Simulation summary

- Sc2SbTe (P4/mmm): DFT-PBEsol average volume per atom 24.4 A^3/atom
- potassium calcium tantalum oxide K2CaTa2O7 (I4/mmm): DFT-PBEsol average volume per atom 14.1 A^3/atom